Task: estimate the ωB97X-D3(BJ) result for the gas-phase addition of CH3OH to MoO2Br2 to form MoO(CH3O)(OH)Br2.
Answer: entropy change of the reaction at 298 K and 1 bar -164.5 J/(mol K) and ZPE correction to ΔH_rxn 3.9 kJ/mol